formula; symmetry; functional; out-of-plane (c-axis) ρλ product [10⁻¹⁶ Ω m²]
AlB2-type NbB2; P6/mmm; r²SCAN; 5.814